Calculated properties

According to r2SCAN-L, Ti4IrCu3 (P4mm) has a computed E_g of 0.00 eV. At the GGA-PBEsol level, tetragonal AlCaGa2Zn (I-4m2) (under biaxial strain of +1.5% in the (001) plane) shows a volume per atom of 19.2 Å³/atom. At the HSE level, NiAs-type ScTe (P6_3/mmc) (uniaxial strain ε = +1.5% along [11-20]) shows an electronic density of states near the Fermi level (within about 0.2 eV) of 0.515 states/eV per atom. According to PET-MAD-S 1.6 (machine-learned potential), rhombohedral Al3Hf2Zn (R-3m) (remark: without LO-TO splitting) has a highest phonon wavenumber at q = 0 (without LO–TO splitting) of 473 cm-1. According to LAK, trigonal N2SeTh2 (P-3m1) (+2% [1-100] uniaxial strain, lateral dimensions fixed) has a computed E_g of 1.97 eV. At the r2SCAN+SOC level, orthorhombic Cu2MoRh4W (Cmmm) shows a volume per atom of 13.6 Å³/atom. At the HSE level, LaZnSi (I41md) shows a volume per atom of 22.6 Å³/atom. At the DFT-LDA level, cubic AuRh3 (Pm-3m) shows an E_f of 0.22 eV per atom. At the GGA-PBEsol level, monoclinic PRuSe (P2_1/c) (remark: without LO-TO splitting) shows a highest phonon wavenumber at q = 0 (without LO–TO splitting) of 392 cm-1. At the GGA-PBEsol level, monoclinic BiGaSeTe (Cm) shows a VRH shear modulus G of 25.74 GPa, a Hill-averaged Young's modulus of 62.74 GPa, an ω_max(Γ) of the simulation cell of 130.3 cm-1, an excess enthalpy over a mechanical mixture of R-3m GaBiTe2 and R-3m GaBiSe2 of 12.72 meV/atom, a Voigt-Reuss-Hill Poisson ratio ν_VRH of 0.219 and an isotropic aggregate V_P of 3.118 km s⁻¹. At the r²SCAN level, HfTaNb (Imma) shows an E_f of 0.07 eV per atom. According to DFT-LDA, rhombohedral SSe2Zr3 (R32) has a volume per atom of 18.4 Å³/atom.